monoclinic HfO2(001) on amorphous SiO2, Hf atom (bonded to 7 O at 2.05 to 2.23 Å; 6.3 Å into the monoclinic HfO2 from the interface) in a stack / HSE06 ΔSCF (remark: atoms' shifts narrowly missed their lab check; one small model of the interface; the frozen core made Hf's shifts 21% too large in test molecules) / EB(Hf 4f) − mean EB(Hf 4f, monoclinic HfO2 interior): -0.09 eV